Calculations on the band of the Si-O stretch of OH bonded to Si (mixed with the bend of OH bonded to Si; motion of the slab's own bonds; the lower in wavenumber of 2 such; one mode per cell) at the reacting site before the step Zr-O-H* + HfCl4 → Zr-O-HfCl3* + HCl (earlier: ZrCl4 binds at O-H and loses Cl as HCl, then H2O replaces the grafted group's Cl with OH, releasing HCl (three times)) on hydroxylated (101) face of α-cristobalite SiO2 with 4.9 OH nm⁻² present as single silanols (cell area 1.6 nm²) with r2SCAN+rVV10 (remark: such values missed their lab check in r2SCAN+rVV10) yield a harmonic wavenumber of 892 cm-1.